Within MS2, a sheet of thorium nitride iodide (P4/nmm) (1-layer-thick film) is found to have an EA of 3.15 eV.

Within SCAN, the (010) surface of BaCaCdPAs (Cmc21) (8.6 Å film) is found to have an EA of 1.54 eV.

A tellurium substitutional on sulfur (Te_S) (site 1 of 3) in a sheet of ordered PtS1.5Se0.5 (x_Te = 16.7%) was studied in HLE17 (remark: doubtful), where its EA equals 5.45 eV.

TlInF3(010) surface (C2/m) (4.4 Å thick layer) was studied in HISS, where its EA equals 2.75 eV.

A (010) film of MgCdZn3Te5 (~9 Å thick, indexed on the ordered crystal's axes) was studied in PBEsol, where its EA equals 3.49 eV.

A sheet of ZrSeTe (C2/m) (2L) was studied in r2SCAN, where its EA equals 5.06 eV.

In the lab, GaP (cubic, F-43m) shows an electron affinity of 4 eV. Within LDA, gallium(III) phosphide(001) surface (P42/mnm) (7.7 Å thick layer) is found to have an EA of 4.29 eV.

A sheet of Hf2ZrS3Se3 (P31m) (3 layers) was studied in HSEsol+SOC (remark: doubtful), where its EA equals 5.09 eV.

A sheet of HfZr2S3Se3 (Cm) (2L) was studied in r²SCAN+D3(BJ) (remark: doubtful), where its EA equals 5.09 eV.

A (001) slab of potassium hexafluoroarsenate(V) (C2/m) (8.4 Å thick layer) was studied in r2SCAN, where its EA equals 3.59 eV.

BaLaNiRuO6(100) surface (I-4) (8.3 Å thick layer) was studied in r²SCAN+rVV10, where its EA equals 4.63 eV.

Within MS1, orthorhombic magnesium tin nitride(100) surface (11.8 Å thick layer) is found to have an EA of 4.25 eV.

A sheet of Sc2BiSbTe6 (Pm) (1-layer-thick film) was studied in r²SCAN+rVV10 (remark: doubtful), where its EA equals 3.50 eV.

The (100) surface of Mg2SnSiAs4 (I-4) (12.0 Å film) was studied in HSE06, where its EA equals 3.70 eV.

A sheet of InCrS3 was studied in r2SCAN, where its EA equals 4.98 eV.

In experiments on Ga2O3 (C2/m), the electron affinity is 4 eV. corundum-type gallia(11-20) surface (7.5 Å thick layer) was studied in LDA, where its EA equals 5.88 eV.

barium holmium niobate(110) surface (Fm-3m) (11.9 Å thick layer) was studied in PBEsol, where its EA equals 4.02 eV.

Within PBEsol, BaCu2HfSe4(001) surface (I222) (12.7 Å thick layer) is found to have an EA of 3.70 eV.

CsInVCl6(11-20) surface (P312) (6.5 Å thick layer) was studied in LDA (remark: not the ground state), where its EA equals 4.30 eV.

A sheet of GeSb2Te4 (Pbam) (1 layer) was studied in TASK, where its EA equals 3.29 eV.

Within PBEsol, Ga3As2Sb(110) surface (Cmc21) (8.1 Å thick layer) is found to have an EA of 3.83 eV.

In3Ga2As3Sb2(010) surface (Imm2) (6.5 Å thick layer) was studied in r2SCAN, where its EA equals 4.58 eV.

Within r2SCAN, CaAl2Te4(100) surface (P4/nbm) (12.0 Å thick layer) is found to have an EA of 3.82 eV.

silver aluminum diselenide(101) surface (P42/m) (17.2 Å thick layer) was studied in HSEsol, where its EA equals 3.16 eV.

A sheet of TiMn2S6 (C2/m) (2L) was studied in r2SCAN, where its EA equals 5.66 eV.

Within optPBE-vdW, Pd2TeSe6(11-20) surface (P-31m) (13.4 Å thick layer) is found to have an EA of 5.09 eV.

The (010) surface of MgHgSe2 (Cm) (8.6 Å film) was studied in r2SCAN, where its EA equals 4.28 eV.

A (001) film of yttrium(III) oxide (~13 Å thick) was studied in HSE06, where its EA equals 1.27 eV.

A sheet of ordered MoSe0.5S1.5 was studied in HSE06 (remark: doubtful), where its EA equals 4.21 eV.

Within HSE06, the (001) surface of V2TiO5 (Cmcm) (4.9 Å film) is found to have an EA of 2.72 eV.

Within SCAN+rVV10, LiVSe2(11-20) surface (R3m) (16.8 Å thick layer) is found to have an EA of 4.35 eV.

The (110) surface of Tl2GeF6 (Fm-3m) (12.0 Å film) was studied in WC, where its EA equals 2.99 eV.